DFT results

Formula	Symmetry	System	Method	N(E) within ~0.2 eV of EF [states/eV per atom]	Mean Fermi velocity ⟨vF⟩ [10⁵ m/s]	Energy difference ΔE with respect to the unstrained lattice [meV/atom]	Average in-plane stress (σxx + σyy)/2 (tensile > 0) [GPa]
TaSe2	Fmm2	+2% biaxial strain in the (010) plane, other dimensions held	HSE06+D3(BJ)	0.639	3.387	11.97	4.523